Calculated properties

Calculations on the reaction GeH3SiH3(g) + H* → GeH3* + SiH4(g) (exchange with a surface group; the two bonds swap partners) at a surface Sn atom next to Ge on Ge(001)-(2×1)-H surface (surface supercell of 2.56 nm²) with HSE06-D3(BJ)//r2SCAN+rVV10 (remark: not checked against measurements) yield an adsorption energy before reaction (negative if bound) of -0.53 eV and a reaction energy at the most stable site found, from separated reactants to separated products of -0.60 eV. Calculations on the Be_Al–Y_Al center in wurtzite AlN (charge 0, spin 1/2, about C1 symmetry, nucleus: N with 1 Be at 1.83 Å, 2 Al at 1.92 to 1.94 Å and 1 Y at 2.19 Å, with the most spin) with HSE06 yield a p-orbital spin population in the atom's PAW sphere of 0.454 electrons. With r²SCAN, we obtain for copper incorporated on the aluminum sublattice at the Σ5 (210) symmetric tilt grain boundary about [001] in CsCl-type NiAl (solute coverage of 2.73 nm⁻²) a shortest Cu–Ni interatomic distance of 2.50 Å, a shortest Cu–Al interatomic distance of 2.74 Å, a net Bader charge of the Cu solute atom of -0.18 e and an expansion normal to the boundary relative to the clean boundary of -0.04 Å. With r²SCAN, we obtain for an O vacancy with added 2 F near the interface of nitrided SiO2 on the polar faces of 4H-SiC (Si-face (0001) 4H-SiC/nitrided a-SiO2 interface 1, 0.9 Å on the SiO2 side) (remark: one site in one model; not checked against measurements) a binding energy of 2 F relative to free atoms (positive = bound), in charge state 0 before and after of 11.32 eV, a binding energy (positive if bound) relative to 2 free F atoms (Fermi level at the VBM of 4H-SiC) of 11.32 eV, a binding energy (positive if bound) relative to 2 free F atoms (Fermi level at mid-gap of 4H-SiC) of 11.32 eV and a binding energy (positive if bound) relative to 2 free F atoms (Fermi level at the CBM of 4H-SiC) of 11.32 eV. Calculations on CCHCHCCCHCHC adsorbed on Pt(111) with RPBE//rev-vdW-DF2 (remark: the same calculation in rev-vdW-DF2 missed its lab check) yield an E_form using CH4 gas and H2 gas as references of 11.41 eV. With a mean-field microkinetic model on r2SCAN+rVV10//rev-vdW-DF2 (worse than guessing on published processes), we obtain for thermal ALD of CoSi on Co/Si-terminated CoSi(100) from CoCp2, then SiH3N(CH3)2 (doses: 10 Pa for 2 s then 100 Pa for 10 s, with 5 s purges) (remark: this model missed its lab check; growth from the precursor alone may be false; the model has no sink for the precursor's carbon, so any that stays limits growth; the slab's lower magnetic state isn't used; no growth of CoSi, with solid Si3N4 favoured; that may be false, as this functional puts deposition too far uphill) a net Co deposition per ALD cycle at 100 °C of 0.00 atoms/nm² and a net Si deposition per ALD cycle at 100 °C of 0.00 atoms/nm². Calculations on the non-polar Pbcn phase of HfO2 with 3.12% of the cations replaced by Be and 1.56% of the O sites vacant for charge compensation (lattice-matched to the polar phase's (001) plane under -2% biaxial strain, own minimum-energy orientation, cation disorder from a single Hf31BeO63 SQS) with r²SCAN (remark: not checked against measurements) yield a min(apc, bpc, cpc) of 4.944 Å, an intermediate edge length of the pseudocubic cell of 5.143 Å and a long-axis lattice parameter of the pseudocubic cell of 5.727 Å. Calculations on gaseous PH2(NiPr2) (name: (diisopropylamino)phosphine) with ωB97M-V without VV10//ωB97X-D3(BJ) yield a permanent dipole moment (PDM) of 1.50 D. Calculations on a Cl-on-C substitution complexed with a vanadium-on-Si substitution in 4H-SiC [P6_3mc] (4H polytype, charge -1, spin 3/2, on the hexagonal site of C and the hexagonal site of Si, about Cs symmetry, nucleus: Si with 4 C at 1.84 to 1.91 Å, 2.78 Å from the atom with the most spin) with r2SCAN on HSE06 geometries (remark: the isotropic part lacks core polarization) yield an isotropic hyperfine interaction with the ²⁹Si nucleus of -10.4 MHz and a ²⁹Si anisotropic hyperfine parameter b (with A∥ = a + 2b) of 0.81 MHz. With RPBE//r2SCAN+rVV10, we obtain for the etch step (*O)3Si(OH) + H2O(g) + H2O(g) → (*O)2Si(OH)2 + *OH + H2O(g) (H2O breaking the Si-O back bond, with a second H2O as the proton's relay) on low-cristobalite SiO2(101) with 4.9 NH2 per square nanometre (in-plane cell area of 1.63 nm²) (remark: r2SCAN+rVV10 missed its lab check on barriers; a better way to the gas may need less; a lower path may exist; the surface is metastable, as it has a lower form) an effective activation energy Ea,eff (largest rise from any state to any subsequent state, desorption included) of 2.12 eV. Calculations on a supported Fe_4 cluster on 1L PtSe2 (1T polytype) (not reacted with the substrate) with PBEsol (remark: the same calculation in r2SCAN+rVV10 missed its lab check; rests on an intact structure that is metastable against reacting with the surface; the flat form isn't level) yield a ΔE(upright or heaped − flat-lying) of -0.25 eV. With HSE06 ΔSCF on r2SCAN geometries, we obtain for a Ga atom (with a share of the trapped electrons; neighbours O at 1.86, 1.87 and 1.91 Å; nearest metal In at 2.60 Å; 4.75 Å from the defect) at interstitial H (charge -1; as a hydroxyl; nearest metals In at 2.4 Å, Ga at 2.6 Å, In at 2.8 Å, Ga at 3.1 Å and Ga at 3.3 Å) in amorphous In-Ga oxide (In:Ga = 1:1) (remark: not checked against measurements; a learned potential made the glass; metals trap two of the electrons, and in HSE06 such forms are almost never as stable as charge +1; without the cell's charged background, about 0.2 eV higher per unit of positive charge) a ΔEB(Ga 2p) with respect to the pristine-film Ga average of -0.40 eV.